{"compound": "Ta3RuN", "space_group": "Cmcm", "method": "r2SCAN", "Drude plasma frequency [eV]": 3.73, "rms electron group velocity at EF [×10⁵ m/s]": 3.69, "interconnect figure of merit ρλ [×10⁻¹⁶ Ω m²]": 14.0, "ωp,min [eV]": 2.94, "largest principal plasma frequency [eV]": 4.36, "ρ × λ (best axis) [×10⁻¹⁶ Ω m²]": 10.8}
{"compound": "Sr3YIn4", "space_group": "P4/mmm", "method": "r2SCAN", "Drude plasma frequency [eV]": 4.35, "rms electron group velocity at EF [×10⁵ m/s]": 6.42, "interconnect figure of merit ρλ [×10⁻¹⁶ Ω m²]": 18.1, "ωp,min [eV]": 3.67, "largest principal plasma frequency [eV]": 4.66, "ρ × λ (best axis) [×10⁻¹⁶ Ω m²]": 16.2}
{"compound": "Hf2Nb4C3S3", "space_group": "C2/c", "method": "r2SCAN", "Drude plasma frequency [eV]": 3.31, "rms electron group velocity at EF [×10⁵ m/s]": 4.54, "interconnect figure of merit ρλ [×10⁻¹⁶ Ω m²]": 21.3, "ωp,min [eV]": 2.07, "largest principal plasma frequency [eV]": 3.85, "ρ × λ (best axis) [×10⁻¹⁶ Ω m²]": 16.5}
{"compound": "NiCrTeO6", "space_group": "P-31c", "method": "r²SCAN+U", "Drude plasma frequency [eV]": 0.26, "rms electron group velocity at EF [×10⁵ m/s]": 1.06, "interconnect figure of merit ρλ [×10⁻¹⁶ Ω m²]": 849, "ωp,min [eV]": 0.16, "largest principal plasma frequency [eV]": 0.30, "ρ × λ (best axis) [×10⁻¹⁶ Ω m²]": 687}
{"compound": "DyCo2B2", "space_group": "I4/mmm", "method": "r2SCAN", "Drude plasma frequency [eV]": 4.39, "rms electron group velocity at EF [×10⁵ m/s]": 5.55, "interconnect figure of merit ρλ [×10⁻¹⁶ Ω m²]": 14.4, "ωp,min [eV]": 3.91, "largest principal plasma frequency [eV]": 5.21, "ρ × λ (best axis) [×10⁻¹⁶ Ω m²]": 9.88}
{"compound": "Sc4MgAg", "space_group": "P4/mmm", "method": "r2SCAN", "Drude plasma frequency [eV]": 3.12, "rms electron group velocity at EF [×10⁵ m/s]": 3.57, "interconnect figure of merit ρλ [×10⁻¹⁶ Ω m²]": 19.0, "ωp,min [eV]": 2.57, "largest principal plasma frequency [eV]": 3.37, "ρ × λ (best axis) [×10⁻¹⁶ Ω m²]": 16.6}
{"compound": "Ta3Pd7Au2", "space_group": "I4/mmm", "method": "r2SCAN", "Drude plasma frequency [eV]": 3.98, "rms electron group velocity at EF [×10⁵ m/s]": 4.78, "interconnect figure of merit ρλ [×10⁻¹⁶ Ω m²]": 16.6, "ωp,min [eV]": 2.47, "largest principal plasma frequency [eV]": 4.55, "ρ × λ (best axis) [×10⁻¹⁶ Ω m²]": 12.7}
{"compound": "ScTiSnN", "space_group": "P63mc", "method": "r2SCAN", "Drude plasma frequency [eV]": 4.59, "rms electron group velocity at EF [×10⁵ m/s]": 5.34, "interconnect figure of merit ρλ [×10⁻¹⁶ Ω m²]": 13.1, "ωp,min [eV]": 2.72, "largest principal plasma frequency [eV]": 5.28, "ρ × λ (best axis) [×10⁻¹⁶ Ω m²]": 10.1}
{"compound": "Ag5InTe6", "space_group": "C2/m", "method": "r²SCAN+rVV10", "Drude plasma frequency [eV]": 3.58, "rms electron group velocity at EF [×10⁵ m/s]": 5.49, "interconnect figure of merit ρλ [×10⁻¹⁶ Ω m²]": 22.6, "ωp,min [eV]": 3.22, "largest principal plasma frequency [eV]": 3.85, "ρ × λ (best axis) [×10⁻¹⁶ Ω m²]": 20.1}
{"compound": "Ca2Ni5Cu5", "space_group": "Pmmm", "method": "r2SCAN", "Drude plasma frequency [eV]": 3.32, "rms electron group velocity at EF [×10⁵ m/s]": 3.58, "interconnect figure of merit ρλ [×10⁻¹⁶ Ω m²]": 17.3, "ωp,min [eV]": 2.75, "largest principal plasma frequency [eV]": 3.83, "ρ × λ (best axis) [×10⁻¹⁶ Ω m²]": 14.5}
{"compound": "Hf2ZrRu3", "space_group": "P-3m1", "method": "r2SCAN", "Drude plasma frequency [eV]": 3.97, "rms electron group velocity at EF [×10⁵ m/s]": 7.33, "interconnect figure of merit ρλ [×10⁻¹⁶ Ω m²]": 23.9, "ωp,min [eV]": 3.84, "largest principal plasma frequency [eV]": 4.03, "ρ × λ (best axis) [×10⁻¹⁶ Ω m²]": 23.3}
{"compound": "Y2Pd3PtAl4", "space_group": "P-4m2", "method": "r2SCAN", "Drude plasma frequency [eV]": 4.94, "rms electron group velocity at EF [×10⁵ m/s]": 5.19, "interconnect figure of merit ρλ [×10⁻¹⁶ Ω m²]": 11.2, "ωp,min [eV]": 3.98, "largest principal plasma frequency [eV]": 5.36, "ρ × λ (best axis) [×10⁻¹⁶ Ω m²]": 9.34}
{"compound": "Ti4ZnSnC2", "space_group": "P-6m2", "method": "r2SCAN", "Drude plasma frequency [eV]": 3.43, "rms electron group velocity at EF [×10⁵ m/s]": 4.56, "interconnect figure of merit ρλ [×10⁻¹⁶ Ω m²]": 19.8, "ωp,min [eV]": 1.28, "largest principal plasma frequency [eV]": 4.10, "ρ × λ (best axis) [×10⁻¹⁶ Ω m²]": 14.0}
{"compound": "PuFe2GeC", "space_group": "Cmcm", "method": "r2SCAN", "Drude plasma frequency [eV]": 1.63, "rms electron group velocity at EF [×10⁵ m/s]": 1.24, "interconnect figure of merit ρλ [×10⁻¹⁶ Ω m²]": 26.3, "ωp,min [eV]": 0.80, "largest principal plasma frequency [eV]": 2.03, "ρ × λ (best axis) [×10⁻¹⁶ Ω m²]": 19.1}
{"compound": "FeCu5", "space_group": "Amm2", "method": "r2SCAN", "Drude plasma frequency [eV]": 4.64, "rms electron group velocity at EF [×10⁵ m/s]": 4.45, "interconnect figure of merit ρλ [×10⁻¹⁶ Ω m²]": 11.4, "ωp,min [eV]": 3.09, "largest principal plasma frequency [eV]": 5.74, "ρ × λ (best axis) [×10⁻¹⁶ Ω m²]": 7.47}
{"compound": "UFe4Al8", "space_group": "I4/mmm", "method": "r2SCAN", "Drude plasma frequency [eV]": 2.45, "rms electron group velocity at EF [×10⁵ m/s]": 2.53, "interconnect figure of merit ρλ [×10⁻¹⁶ Ω m²]": 22.1, "ωp,min [eV]": 2.39, "largest principal plasma frequency [eV]": 2.58, "ρ × λ (best axis) [×10⁻¹⁶ Ω m²]": 20.0}
{"compound": "ZrPdAs2", "space_group": "P4/nmm", "method": "r2SCAN", "Drude plasma frequency [eV]": 4.56, "rms electron group velocity at EF [×10⁵ m/s]": 4.75, "interconnect figure of merit ρλ [×10⁻¹⁶ Ω m²]": 15.7, "ωp,min [eV]": 3.04, "largest principal plasma frequency [eV]": 5.16, "ρ × λ (best axis) [×10⁻¹⁶ Ω m²]": 12.6}
{"compound": "GdCdSn2", "space_group": "P4/mmm", "method": "r2SCAN", "Drude plasma frequency [eV]": 5.61, "rms electron group velocity at EF [×10⁵ m/s]": 8.81, "interconnect figure of merit ρλ [×10⁻¹⁶ Ω m²]": 14.6, "ωp,min [eV]": 5.10, "largest principal plasma frequency [eV]": 5.85, "ρ × λ (best axis) [×10⁻¹⁶ Ω m²]": 13.8}
{"compound": "Mg2In2Bi", "space_group": "P-1", "method": "r²SCAN+rVV10", "Drude plasma frequency [eV]": 7.08, "rms electron group velocity at EF [×10⁵ m/s]": 11.1, "interconnect figure of merit ρλ [×10⁻¹⁶ Ω m²]": 11.2, "ωp,min [eV]": 6.61, "largest principal plasma frequency [eV]": 7.77, "ρ × λ (best axis) [×10⁻¹⁶ Ω m²]": 9.31}
{"compound": "Sr2EuPtO6", "space_group": "P21/c", "method": "r2SCAN", "Drude plasma frequency [eV]": 0.80, "rms electron group velocity at EF [×10⁵ m/s]": 0.84, "interconnect figure of merit ρλ [×10⁻¹⁶ Ω m²]": 68.7, "ωp,min [eV]": 0.64, "largest principal plasma frequency [eV]": 0.94, "ρ × λ (best axis) [×10⁻¹⁶ Ω m²]": 50.7}
{"compound": "La2MnPt4Sn3", "space_group": "P-4m2", "method": "r2SCAN", "Drude plasma frequency [eV]": 2.84, "rms electron group velocity at EF [×10⁵ m/s]": 3.92, "interconnect figure of merit ρλ [×10⁻¹⁶ Ω m²]": 26.2, "ωp,min [eV]": 1.62, "largest principal plasma frequency [eV]": 3.28, "ρ × λ (best axis) [×10⁻¹⁶ Ω m²]": 20.5}
{"compound": "Sc2Rh5SiB2", "space_group": "P4/mbm", "method": "r2SCAN", "Drude plasma frequency [eV]": 3.22, "rms electron group velocity at EF [×10⁵ m/s]": 5.15, "interconnect figure of merit ρλ [×10⁻¹⁶ Ω m²]": 25.1, "ωp,min [eV]": 1.36, "largest principal plasma frequency [eV]": 5.24, "ρ × λ (best axis) [×10⁻¹⁶ Ω m²]": 9.73}
{"compound": "NbNi2TeSe2", "space_group": "P21/m", "method": "r²SCAN+rVV10", "Drude plasma frequency [eV]": 1.86, "rms electron group velocity at EF [×10⁵ m/s]": 2.46, "interconnect figure of merit ρλ [×10⁻¹⁶ Ω m²]": 38.3, "ωp,min [eV]": 1.18, "largest principal plasma frequency [eV]": 2.54, "ρ × λ (best axis) [×10⁻¹⁶ Ω m²]": 21.2}
{"compound": "Sr2IrPtAl4", "space_group": "Amm2", "method": "r2SCAN", "Drude plasma frequency [eV]": 3.99, "rms electron group velocity at EF [×10⁵ m/s]": 5.38, "interconnect figure of merit ρλ [×10⁻¹⁶ Ω m²]": 17.7, "ωp,min [eV]": 2.72, "largest principal plasma frequency [eV]": 4.73, "ρ × λ (best axis) [×10⁻¹⁶ Ω m²]": 13.1}
{"compound": "Pd2AgAu9", "space_group": "P4/mmm", "method": "r2SCAN", "Drude plasma frequency [eV]": 7.03, "rms electron group velocity at EF [×10⁵ m/s]": 9.90, "interconnect figure of merit ρλ [×10⁻¹⁶ Ω m²]": 10.5, "ωp,min [eV]": 6.92, "largest principal plasma frequency [eV]": 7.26, "ρ × λ (best axis) [×10⁻¹⁶ Ω m²]": 9.86}
{"compound": "Y3Zr3RuBi2", "space_group": "P-62m", "method": "r²SCAN+rVV10", "Drude plasma frequency [eV]": 2.33, "rms electron group velocity at EF [×10⁵ m/s]": 2.61, "interconnect figure of merit ρλ [×10⁻¹⁶ Ω m²]": 25.6, "ωp,min [eV]": 1.75, "largest principal plasma frequency [eV]": 3.18, "ρ × λ (best axis) [×10⁻¹⁶ Ω m²]": 14.7}
{"compound": "Ca4Cu2Ag5", "space_group": "P2/m", "method": "r2SCAN", "Drude plasma frequency [eV]": 4.44, "rms electron group velocity at EF [×10⁵ m/s]": 6.91, "interconnect figure of merit ρλ [×10⁻¹⁶ Ω m²]": 18.4, "ωp,min [eV]": 4.06, "largest principal plasma frequency [eV]": 4.75, "ρ × λ (best axis) [×10⁻¹⁶ Ω m²]": 17.5}
{"compound": "InPa2Se6", "space_group": "C2/m", "method": "r²SCAN+rVV10", "Drude plasma frequency [eV]": 0.88, "rms electron group velocity at EF [×10⁵ m/s]": 1.64, "interconnect figure of merit ρλ [×10⁻¹⁶ Ω m²]": 106, "ωp,min [eV]": 0.07, "largest principal plasma frequency [eV]": 1.46, "ρ × λ (best axis) [×10⁻¹⁶ Ω m²]": 38.1}
{"compound": "K2InSb", "space_group": "Pbcm", "method": "r²SCAN+rVV10", "Drude plasma frequency [eV]": 0.23, "rms electron group velocity at EF [×10⁵ m/s]": 1.32, "ωp,min [eV]": 0.13, "largest principal plasma frequency [eV]": 0.27}
{"compound": "K4CaCe3S8", "space_group": "R-3m", "method": "r²SCAN+rVV10", "Drude plasma frequency [eV]": 0.12, "rms electron group velocity at EF [×10⁵ m/s]": 0.10, "interconnect figure of merit ρλ [×10⁻¹⁶ Ω m²]": 488, "ωp,min [eV]": 0.02, "largest principal plasma frequency [eV]": 0.14, "ρ × λ (best axis) [×10⁻¹⁶ Ω m²]": 335}
{"compound": "Pt2Te3", "space_group": "R-3m", "method": "r²SCAN+rVV10", "Drude plasma frequency [eV]": 3.59, "rms electron group velocity at EF [×10⁵ m/s]": 6.78, "interconnect figure of merit ρλ [×10⁻¹⁶ Ω m²]": 27.0, "ωp,min [eV]": 2.31, "largest principal plasma frequency [eV]": 4.08, "ρ × λ (best axis) [×10⁻¹⁶ Ω m²]": 21.0}
{"compound": "Pt5Cu7", "space_group": "P2", "method": "r2SCAN", "Drude plasma frequency [eV]": 4.50, "rms electron group velocity at EF [×10⁵ m/s]": 5.21, "interconnect figure of merit ρλ [×10⁻¹⁶ Ω m²]": 13.9, "ωp,min [eV]": 3.57, "largest principal plasma frequency [eV]": 5.79, "ρ × λ (best axis) [×10⁻¹⁶ Ω m²]": 9.06}